HISS gives a near-interface Ge dangling bond with three Ge back-bonds at Al2O3/Ge(001) (0.7 Å into the Ge from interface 1, the upper (001) face of Ge against Al2O3, total charge +1, reaction: Ge-H → bare Ge + H in a nearby bond) (remark: one path at one site in one model; the bonds that change differ from those named; an end point may not be fully relaxed; the path dips below its start; not checked against measurements) a reaction energy (final less initial state) of 0.40 eV.

r²SCAN predicts that Al2NiSc intermetallic (No. 63) (r2SCAN-relaxed structure, a < c < b) has a mean Fermi velocity of 5.38 ×10⁵ m/s.